Calculated properties

With DFT-PBEsol, we obtain for the band of the Si-H stretch of SiH bonded to three Si (one mode per cell) at the reacting site after the step GeH4(g) → GeH3* + H* (at neighbouring atoms of two dimers in one row (bare Si and bare Ge)) on clean Si(001)-(2×1) surface (simulation cell of 2.4 nm²) (remark: the product may have lower forms) a harmonic vibrational wavenumber ν̃ of 2076 cm^-1. With r2SCAN+rVV10, we obtain for the band of the umbrella of SiH3 bonded to O (mixed with the Si-O stretch of O bonded to Hf and Si; antisymmetric Hf-O stretch of O bonded to Hf and Si; the higher in wavenumber of 2 such; one mode per cell) at the reacting site after the step Hf-O-H* + SiH3(NiPr2) → Hf-O-SiH3* + HNiPr2 (earlier: HfCl4 binds at O-H and loses Cl as HCl, then H2O replaces the grafted group's Cl with OH, releasing HCl (three times)) on hydroxylated α-cristobalite SiO2(101) (single silanols, 4.9 OH/nm²) (simulation cell of 1.6 nm²) (remark: such values missed their lab check in r2SCAN+rVV10; the product may have lower forms) a harmonic vibrational wavenumber ν̃ of 1036 cm^-1 and a harmonic band position after H → D exchange of 1016 cm^-1.